Simulation summary

[DFT (PBEsol)] trigonal BaSi₂ [No. 164], neutral C at an interstitial site, 27-atom cell, Si-rich: ΔE_f = 2.24 eV
[MACE-MPA-0+D3(BJ) (machine-learned potential)] B-type Lu₂O₃, neutral Lu interstitial, 30-atom cell, Lu-rich: ΔE_f = 2.89 eV
[DFT (PBEsol)] In₄Ga₂PAs₅ [No. 5], neutral antisite P on the In sublattice (next to 3 As and 1 P), 36-atom cell, from the pure elements: ΔE_f = 1.94 eV
[r2SCAN meta-GGA] Sc14HfTi [Amm2], neutral Sc vacancy (site 1 of 7), 32-atom cell, from the pure elements: ΔE_f = 1.92 eV
[PET-MAD-S 1.6 (machine-learned potential)] Nb₃Mo₃PtAl [No. 146], neutral vacant Pt site, 32-atom cell, from the pure elements: ΔE_f = 4.70 eV
[PET-OMat-S (machine-learned potential)] FeAlSi [No. 107], neutral antisite Fe on the Si sublattice, 27-atom cell, from the pure elements: ΔE_f = 0.04 eV
[DFT (PBEsol)] In₂AlAs₂Sb [No. 1], neutral vacant In site (site 2 of 4), 24-atom cell, from the pure elements (remark: doubtful): ΔE_f = 2.22 eV
[OFR2] NaCl-type CeO, neutral H at an interstitial site, 32-atom cell, Ce-rich (remark: doubtful: it includes the strain energy of another functional's geometry): ΔE_f = 0.33 eV
[DFT (PBEsol)] RbNaSe [No. 129], neutral Se interstitial, 24-atom cell, from the pure elements: ΔE_f = 0.67 eV
[MS-PBEl] Ga₆AlAsSb₆ [No. 44], neutral antisite Al on the Sb sublattice (site 3 of 3), 28-atom cell, from the pure elements (remark: doubtful: it includes the strain energy of another functional's geometry): ΔE_f = 1.74 eV
[HSE06 hybrid DFT] ScAuOSe [No. 4], neutral antisite Se on the Au sublattice (6-fold site), 32-atom cell, from the pure elements (remark: doubtful: it includes the strain energy of another functional's geometry): ΔE_f = 0.50 eV
[PET-OMAD-S (machine-learned potential)] Be₂CdHgTe₄ [No. 82], neutral vacant Hg site, 40-atom cell, from the pure elements: ΔE_f = 1.42 eV
[OFR2] Zr₅BN₄ [No. 87], neutral vacant N site, 30-atom cell, from the pure elements (remark: doubtful: it includes the strain energy of another functional's geometry): ΔE_f = 3.57 eV
[r2SCAN meta-GGA] AgS₂ [No. 13], neutral vacant S site (site 1 of 2), 24-atom cell, Ag-rich: ΔE_f = 1.12 eV
[SevenNet-l3i5 (machine-learned potential)] TaNiSi [No. 189], neutral vacant Si site (next to 3 Ni and 6 Ta), 27-atom cell, from the pure elements: ΔE_f = 2.65 eV
[r2SCAN+D4] Hg₇SeTe₆ [No. 8], neutral vacant Hg site (site 3 of 7), 42-atom cell, from the pure elements (remark: doubtful: it includes the strain energy of another functional's geometry): ΔE_f = 1.67 eV
[HSE06 hybrid DFT] Ti₃TaNb₂Ru₆ [No. 164], neutral vacant Ti site (site 2 of 2), 36-atom cell, from the pure elements (remark: doubtful: it includes the strain energy of another functional's geometry): ΔE_f = 1.75 eV
[r2SCAN meta-GGA] LaScO₃ [No. 187], neutral vacant La site, 45-atom cell, from the pure elements: ΔE_f = 9.54 eV
[r2SCAN meta-GGA] rutile IrO₂, neutral vacant O site, 24-atom cell, Ir-rich: ΔE_f = 2.28 eV
[HSE06+D3(BJ)] Hf₃Zr₂Se₆Te₄ [No. 156], neutral antisite Se on the Te sublattice (site 1 of 4), 45-atom cell, from the pure elements (remark: doubtful: it includes the strain energy of another functional's geometry): ΔE_f = -0.73 eV
[BEEF-vdW] In₂AsBi [No. 115], neutral antisite In on the As sublattice, 32-atom cell, from the pure elements (remark: doubtful: it includes the strain energy of another functional's geometry): ΔE_f = 1.26 eV
[r2SCAN meta-GGA] Ba₂La₂NiTe₂O₁₂ [No. 148], neutral vacant Ba site, 38-atom cell, from the pure elements: ΔE_f = 10.10 eV
[PET-OMat-S (machine-learned potential)] FePd₂Au [No. 123], neutral vacant Fe site, 32-atom cell, from the pure elements: ΔE_f = 1.19 eV
[r2SCAN meta-GGA] Ba₂CuN₂ [No. 139], neutral O at an interstitial site, 25-atom cell, from the pure elements: ΔE_f = -1.67 eV